Calculated properties

With r2SCAN+rVV10, we obtain for VMoS$_{4}$ in P$\bar{6}$m2, #187 a net magnetization of 0.16 μ_B/atom.
Calculations on ordered Al$_{0.25}$Ga$_{0.75}$P in P$\bar{4}$3m, #215 (+2.4% equibiaxial strain in (001)) with WC yield a conduction-band effective mass of 0.31 m_e.
Calculations on AlTaO$_{4}$ in P$\bar{4}$2$_{1}$m, #113 (lattice parameters set to AlVO$_{4}$ values) with HSE06 hybrid DFT yield a calculated minimum direct band gap of 5.293 eV.
Calculations on Ti$_{2}$PtPdSi$_{4}$ in Pm, #6 (-3.6% equibiaxial strain in (100)) with WC yield a mean atomic volume of 15.2 Å³/atom.